Computed values

formula  system  functional  remark  result
an O vacancy near the interface of amorphous HfO2 on amorphous SiO2  3.1 Å into the amorphous SiO2 from interface 1, at a site bonded to 2 Si  HISS  one site in one model; shallow levels aren't counted  energetically favored charge state with the Fermi level at the top of the valence band of amorphous HfO2 2 e; q(EF = E_CBM), a-HfO2 -2 e
wurtzite CoO(0001) with 5.7 bridging OH per nm² (a model of cobalt's native oxide), carrying the product of MoCl5 → MoCl4* + Cl*  reaction MoCl4* + H2 → MoHCl3* + HCl, 1.40 nm² periodic slab, gas held at 10 Pa  transition-state theory on rev-vdW-DF2//r2SCAN+rVV10  not checked against measurements; a lower path may exist; a spin crossing wasn't calculated; other bonds change too; the precursor's own reaction is doubtful; this method nearly closes the oxide's gap  common logarithm of the rate coefficient for the reverse process (per second) at 250 °C 9.0